| Formula | Symmetry | Case | Theory | Remark | Result |
|---|---|---|---|---|---|
| the reactant complex of the gas-phase abstraction Ru(dmbd)(CO)3 + H → Ru(CH3C(CH2)C(CH2)CH2)(CO)3 + H2 | - | doublet; dmbd: 2,3-dimethylbutadiene | ωB97X-D3(BJ) | - | length of the C–H bond that is cleaved in the reaction 1.10 angstrom; Mayer bond order (MBO) of the C–H bond cleaved during the reaction 0.95; H–H distance (bond formed in the reaction) 2.11 angstrom; Mayer bond index for the H-H bond formed by the reaction 0.00 |
| the gas-phase abstraction Ru(C2H5)Cp(CO)2 + H → Ru(C2H4)Cp(CO)2 + H2 | - | - | ωB97X-D3(BJ) | - | R_C–H (reacting bond in reactant 1) 1.10 angstrom; MBO of the reacting C–H bond in reactant 1 0.97; Hirshfeld stockholder charge of the first reactant's ruthenium atom 0.33 e; q(C) at the reaction center of reactant 1 (Hirshfeld) -0.14 e |
| bimolecular gas-phase abstraction step H + B(CH3)3 → B(CH2)(CH3)2 + H2 | - | - | ωB97X-D3(BJ) | - | R_C–H (reacting bond in reactant 1) 1.11 angstrom; MBO of the reacting C–H bond in reactant 1 0.91; q(C) at the reaction center of reactant 1 (Hirshfeld) -0.22 e |
| gas-phase abstraction Ni(acac)2 + Cl → Ni(CH3C(O)CHC(CH2)O)(acac) + HCl | - | acac: acetylacetonate | ωB97X-D3(BJ) | a ground state's spin is unsure | R_C–H (reacting bond in reactant 1) 1.10 angstrom; MBO of the reacting C–H bond in reactant 1 0.96; Hirshfeld stockholder charge of the first reactant's nickel atom 0.42 e; q(C) at the reaction center of reactant 1 (Hirshfeld) -0.12 e |
| reactant complex of the gas-phase abstraction Ir(EtCp)(cod) + CH3 → Ir(cyclo[CH2CH2CHCHCH2CHCHCH])(EtCp) + CH4 | - | doublet; cod: 1,5-cyclooctadiene | ωB97X-D3(BJ) | - | length of the C–H bond that is cleaved in the reaction 1.10 angstrom; Mayer bond order (MBO) of the C–H bond cleaved during the reaction 0.94; carbon–hydrogen distance for the bond that the reaction forms 3.09 angstrom; bond order (Mayer) of the C–H bond formed on going from reactants to products 0.00 |
| transition state of the gas-phase abstraction Ir(EtCp)(chd) + H → Ir(cyclo[C(CHCH3)CHCHCHCH])(chd) + H2 | - | doublet path; chd: 1,3-cyclohexadiene | ωB97X-D3(BJ) | - | C···H separation in the bond undergoing cleavage 1.29 angstrom; Mayer bond order for the C-H bond being cleaved 0.54; forming H-H bond distance 0.99 angstrom; forming-bond H-H bond order (Mayer) 0.44 |
| transition state of the gas-phase abstraction Al(CH3CH(CH3)O)(CH3)2 + CH3 → Al(CH3CH(CH2)O)(CH3)2 + CH4 | - | doublet path | ωB97X-D3(BJ) | - | C···H separation in the bond undergoing cleavage 1.32 angstrom; Mayer bond order for the C-H bond being cleaved 0.54; forming C–H bond length 1.38 angstrom; Mayer bond index for the forming C-H bond 0.52 |
| gaseous CHFI2 | - | name: fluorodiiodomethane | ωB97X-D3(BJ) | - | carbon–hydrogen distance 1.086 angstrom; carbon–fluorine distance 1.357 angstrom; centre-to-ligand C–I distance 2.119 angstrom; θ_F-C-H 109 °; θ_F-C-I 110 °; θ_H-C-I 108 ° |
| reactant complex of the gas-phase abstraction Ru(EtCp)(dmpd) + CH3 → Ru(CH3C(CH2)CHC(CH2)CH2)(EtCp) + CH4 | - | doublet; dmpd: 2,4-dimethylpentadienyl | ωB97X-D3(BJ) | - | length of the C–H bond that is cleaved in the reaction 1.10 angstrom; Mayer bond order (MBO) of the C–H bond cleaved during the reaction 0.94; carbon–hydrogen distance for the bond that the reaction forms 3.03 angstrom; bond order (Mayer) of the C–H bond formed on going from reactants to products 0.00 |
| gas-phase oxidative addition Ir(MeCp) + CH4 → IrH(MeCp)(CH3) | - | - | ωB97X-D3(BJ) | - | C–H distance in the product (broken bond) 2.48 angstrom; C-H Mayer BO (cleaved bond, product) 0.03; product Ir-C bond length (bond formed by the reaction) 2.05 angstrom; Mayer bond order of the new Ir-C bond in the product 0.97; product Ir-H bond length (bond formed by the reaction) 1.61 angstrom; Mayer bond order of the new Ir-H bond in the product 0.94 |
| Ir | Fm-3m | C_i-H_i defect pair, 108-site supercell | r²SCAN | - | C–H distance in the lowest-energy configuration found 4.70 angstrom |
| transition state of the gas-phase abstraction Ir(EtCp)(chd) + CH3 → Ir(cyclo[C(CHCH3)CHCHCHCH])(chd) + CH4 | - | doublet path; chd: 1,3-cyclohexadiene | ωB97X-D3(BJ) | - | C···H separation in the bond undergoing cleavage 1.29 angstrom; Mayer bond order for the C-H bond being cleaved 0.55; forming C–H bond length 1.41 angstrom; Mayer bond index for the forming C-H bond 0.49 |
| the reactant complex of the gas-phase abstraction Ga(CH3)3 + H → Ga(CH2)(CH3)2 + H2 | - | doublet | ωB97X-D3(BJ) | - | length of the C–H bond that is cleaved in the reaction 1.09 angstrom; Mayer bond order (MBO) of the C–H bond cleaved during the reaction 0.96; H–H distance (bond formed in the reaction) 3.06 angstrom; Mayer bond index for the H-H bond formed by the reaction 0.00 |
| transition state of the gas-phase oxidative addition Ru(C2H5)Cp(CO) + CH4 → RuH(C2H5)(CH3)Cp(CO) | - | singlet path, step 1 of 2 | ωB97X-D3(BJ) | - | length of the C–H bond that is cleaved in the reaction 1.10 angstrom; Mayer bond order (MBO) of the C–H bond cleaved during the reaction 0.97; ruthenium–carbon distance for the bond that the reaction forms 3.45 angstrom; bond order (Mayer) of the Ru–C bond formed on going from reactants to products 0.05; ruthenium–hydrogen distance for the bond that the reaction forms 2.47 angstrom; bond order (Mayer) of the Ru–H bond formed on going from reactants to products 0.05 |
| gas-phase abstraction Ru(CH3)Cp(CO)2 + OH → Ru(CH2)Cp(CO)2 + H2O | - | - | ωB97X-D3(BJ) | - | R_C–H (reacting bond in reactant 1) 1.10 angstrom; MBO of the reacting C–H bond in reactant 1 0.96; Hirshfeld stockholder charge of the first reactant's ruthenium atom 0.33 e; q(C) at the reaction center of reactant 1 (Hirshfeld) -0.25 e |
| entrance complex for the Al(C2H4)(C2H5)2 + CH4 abstraction channel of the gas-phase Al(C2H5)3 + CH3 reaction | - | doublet | ωB97X-D3(BJ) | - | length of the C–H bond that is cleaved in the reaction 1.10 angstrom; Mayer bond order (MBO) of the C–H bond cleaved during the reaction 0.96; carbon–hydrogen distance for the bond that the reaction forms 3.18 angstrom; bond order (Mayer) of the C–H bond formed on going from reactants to products 0.00 |